DFT results

a-InGaZnO4 model prepared by cooling at 270 K/ps, Ga atom (neighbours O at 1.86, 1.92, 1.93 and 2.20 Å; H at 1.59 Å; nearest metal Zn at 2.94 Å; 1.59 Å from the defect) at interstitial H (charge -1; as H on metal; nearest metals Ga at 1.6 Å, Zn at 2.3 Å, Zn at 2.5 Å, In at 3.1 Å and Ga at 3.1 Å)
functional: HSE06 ΔSCF on r²SCAN geometries
remark: not checked against measurements; a learned potential made the glass; usually not the lowest form at this charge; without the cell's charged background, about 0.2 eV higher per unit of positive charge
Ga 2p XPS binding energy shift vs. the mean over Ga atoms in the defect-free film: -0.34 eV